Task: estimate the transition-state theory on r2SCAN+rVV10 (no better than guessing on published processes) result for the initial uptake of (benzene)(1,3-cyclohexadiene)ruthenium after the inhibitor bis(dimethylamino)dimethylsilane (100 Pa; a full layer wherever it stays) on clean Ru(0001) vs. SiOCH modelled as methylated a-SiO2 with 2.8 Si-CH3/nm² and 1.4 OH/nm² (precursor at 10 Pa) (remark: this method missed its lab check on sticking probabilities; first steps on ideal surfaces, not a film's selectivity; one patch of a glass that a learned potential made; the slab may have a lower form; this approach missed its lab check on selectivity; uptake on Ru(0001) may be too high; uptake on SiOCH may be too low).
Answer: log10 of the Ru(0001)/SiOCH uptake rate ratio at 150 °C 20.3, log10 of the Ru(0001)/SiOCH uptake rate ratio at 250 °C 16.7 and log10 of the Ru(0001)/SiOCH uptake rate ratio at 350 °C 14.5